Computed values

crystal, symmetry, system, theory, volume [Å³/atom]
HfZr6N7, R-3m, at 3 GPa, GGA-PBEsol, 11.6